Simulation summary

With r2SCAN, we obtain for a Zn atom (bonded to 3 O; to 4 O without the defect; 2.59 Å from the defect) at an O vacancy holding two H (charge +2; as one H on metal and a hydroxyl; the missing O was bonded to 1 In, 1 Ga and 1 Zn; nearest metals Ga at 1.8 Å, In at 2.1 Å, Zn at 2.6 Å, Ga at 3.1 Å and Zn at 3.8 Å) in amorphous InGaZnO₄ with a low mass density of 4.75 g cm⁻³ (remark: not checked against measurements; a learned potential made the glass; without the cell's charged background, about 0.2 eV higher per unit of positive charge; with the core hole its sign may differ) an initial-state Zn 1s binding-energy shift (relative to its element's mean in the defect-free film) of 0.34 eV and an initial-state Zn 1s binding-energy shift (relative to the same atom without the defect) of 0.86 eV.